With RPBE on r2SCAN geometries, we obtain for molybdenum-site bismuth in CMo$_2$ (Pbcn) (remark: not checked against measurements) a solution energy of Bi relative to bulk Bi and bulk Mo of 5.28 eV.

Calculations on the titanium interstitial in B$_2$Nb (P6/mmm) with PBEsol on r2SCAN geometries (remark: not checked against measurements; it pushes an atom of B off its site) yield a Ti defect formation energy (reference: elemental bulk Ti) of 9.42 eV.

With RPBE on r2SCAN geometries, we obtain for niobium-site potassium in Al$_3$Nb (I4/mmm) (remark: not checked against measurements) a solution energy of K relative to bulk K and bulk Nb of 5.47 eV.

Calculations on titanium-site zirconium in Si$_3$Ti$_5$ (P6$_3$/mcm) (lowest-energy inequivalent site, rich limits bounded by the elemental phases or spontaneous vacancy formation, competing compounds not considered) with PBEsol on r2SCAN geometries (remark: not checked against measurements) yield a solution energy of Zr under Ti-rich conditions, relative to bulk Zr of -0.11 eV and a solution energy of Zr under Si-rich conditions, relative to bulk Zr of -1.45 eV.

Calculations on nickel-site iridium in NiSi (Pnma) with PBEsol on r2SCAN geometries (remark: not checked against measurements) yield a solution energy of Ir relative to bulk Ir and bulk Ni of -0.29 eV.

With rev-vdW-DF2 on r2SCAN+rVV10 geometries, we obtain for one Kr atom in MgSiO$_3$ glass (site of lowest insertion energy in one supercell, nearest atom of the unperturbed glass 2.61 Å from its center, tightest contact Kr–Mg 2.64 Å) (remark: not checked against measurements; a learned potential made the glass; bonds of the glass change) an incorporation energy relative to the isolated gas species (negative if bound) of 0.84 eV.

Calculations on niobium-site scandium in CNb (Fm$\bar{3}$m) (chemical potentials bounded by the elemental phases or spontaneous vacancy formation, competing compounds not considered) with optB86b-vdW on r2SCAN geometries (remark: not checked against measurements) yield a solution energy of Sc under Nb-rich conditions, relative to bulk Sc of -2.00 eV and a solution energy of Sc under C-rich conditions, relative to bulk Sc of -2.13 eV.

With RPBE on rescaled r2SCAN geometries, we obtain for the sulfur interstitial in Si$_2$V (P6$_2$22) (energetically preferred site, S with 4 Si and 4 V neighbors, referenced to S$_2$ gas) (remark: not checked against measurements) a dissolution energy neglecting zero-point vibrations of 4.83 eV and a zero-point-corrected dissolution energy (zero-point term from r²SCAN) of 4.88 eV.